a Si vacancy with added 4 H near the interface of Si<sub>3</sub>N<sub>4</sub> on Si(001) (distance from interface 1 into the Si: 1.2 Å) was studied in r²SCAN (remark: one site in one model; this method missed its lab check), where its length of the N-H bond, charge 0 equals 1.013 Å, its ω<sub>e</sub> of the N-H stretch, charge state 0 equals 3506 1/cm, its anharmonically corrected N-H stretching frequency, q = 0 equals 3344 1/cm, its harmonic vibrational frequency of the N-D stretch, charge 0 equals 2562 1/cm and its N-D local vibrational mode (LVM) frequency with anharmonic correction, charge state 0 equals 2475 1/cm.

a V_S–NH complex near the a-SiO<sub>2</sub>/monolayer MoS<sub>2</sub> interface (at a depth of 1.5 Å in single-layer MoS<sub>2</sub> from interface 1) was studied in r²SCAN+rVV10 (remark: one site in one model; this method missed its lab check), where its length of the N-H bond, charge 0 equals 1.018 Å, its ω<sub>e</sub> of the N-H stretch, charge state 0 equals 3470 1/cm, its anharmonically corrected N-H stretching frequency, q = 0 equals 3316 1/cm, its harmonic vibrational frequency of the N-D stretch, charge 0 equals 2535 1/cm and its N-D local vibrational mode (LVM) frequency with anharmonic correction, charge state 0 equals 2453 1/cm.

Within r²SCAN, C on Ga's site with added H near the interface of SiO2 on the polar faces of GaN (d = 3.7 Å into GaN, interface 1: Ga-polar GaN(0001)/SiO<sub>2</sub>) (remark: one site in one model; the passivant doesn't stay bonded at the defect; this method missed its lab check) is found to have a length of the N-H bond, charge +2 of 1.021 Å, an ω<sub>e</sub> of the N-H stretch, charge state +2 of 3423 1/cm, an anharmonically corrected N-H stretching frequency, q = +2 of 3266 1/cm, a harmonic vibrational frequency of the N-D stretch, charge +2 of 2501 1/cm and a N-D local vibrational mode (LVM) frequency with anharmonic correction, charge state +2 of 2417 1/cm.

a C dangling bond (backed by three Si) with added NH2 near the interface of Al2O3 on 4H-SiC(0001) (at a depth of 1.1 Å in 4H-SiC, measured from interface 2 between its C face (000-1) and Al<sub>2</sub>O<sub>3</sub>) was studied in r²SCAN (remark: one site in one model; the passivant also bonds to other atoms; its depth differs with its charge; this method missed its lab check), where its length of the N-H bond, charge 0 equals 1.017 Å, its ω<sub>e</sub> of the N-H stretch, charge state 0 equals 3350 1/cm, its anharmonically corrected N-H stretching frequency, q = 0 equals 3134 1/cm, its harmonic vibrational frequency of the N-D stretch, charge 0 equals 2448 1/cm and its N-D local vibrational mode (LVM) frequency with anharmonic correction, charge state 0 equals 2333 1/cm.